Calculated properties

KInC₂N₄ in C2/m by an optimally tuned hybrid (PBE-based) → optimally tuned short-range exact-exchange fraction 29.9 %, Wannier function spread (tuning orbital) 3.27 Å²
LaCuOSe in P4/nmm by an optimally tuned hybrid (PBE-based) → optimally tuned short-range exact-exchange fraction 28.4 %, Wannier function spread (tuning orbital) 2.71 Å²
HgMgRb₂F₆ in Fm-3m by an optimally tuned hybrid (PBE-based) → optimally tuned short-range exact-exchange fraction 41.3 %, Wannier function spread (tuning orbital) 0.73 Å²
TaSr₂TlO₆ in P2₁/c by an optimally tuned hybrid (PBE-based) → optimally tuned short-range exact-exchange fraction 22.3 %, Wannier function spread (tuning orbital) 1.25 Å²
SnPb₂F₆ in Cm by an optimally tuned hybrid (PBE-based) → optimally tuned short-range exact-exchange fraction 49.3 %, Wannier function spread (tuning orbital) 1.85 Å²
tetragonal bismuth oxyiodide by an optimally tuned hybrid (PBE-based) → optimally tuned short-range exact-exchange fraction 33.4 %, Wannier function spread (tuning orbital) 3.42 Å²
lutetium bromide (LuBr₃) in R-3 by an optimally tuned hybrid (PBE-based) → optimally tuned short-range exact-exchange fraction 45.4 %, Wannier function spread (tuning orbital) 1.76 Å²
MoCu₂Se₄ in I-42m by an optimally tuned hybrid (PBE-based) → optimally tuned short-range exact-exchange fraction 21.3 %, Wannier function spread (tuning orbital) 2.88 Å²